DFT results

RPBE predicts that a Si DB backed by three N atoms near the interface of Si3N4 with the polar faces of GaN (1.0 Å into the amorphous Si3N4 from interface 2, the N face, (000-1), of GaN against Si3N4, total charge 0, reaction: Si• + H2 → Si-H + H) (remark: one path at one site in one model; the products have a lower arrangement; not checked against measurements) has a ΔEFS vs. DB⁰ + H2(g) of 1.05 eV.
HISS predicts that a two-Si-backed N dangling-bond trap near the Si3N4-on-Si(001) interface (3.1 Å into the amorphous Si3N4 from interface 1, total charge 0, reaction: N• + H2 → N-H + H) (remark: one path at one site in one model; the products have a lower arrangement; not checked against measurements) has a ΔEFS vs. DB⁰ + H2(g) of -0.15 eV.